Computed values

When a neutral H_i center in ordered Si0.5Ge2.5N4 (space group Pm, #6) (28-atom cell, from the pure elements) is calculated with LDA (remark: doubtful: the cell, or its vacuum, may be too small for this result), the formation energy is 2.01 eV.
When a (010) slab of ordered Ta0.5Nb0.5WO4 (space group Cmm2, #35) (3.5 Å film) is calculated with r2SCAN, the electron affinity is 5.00 eV.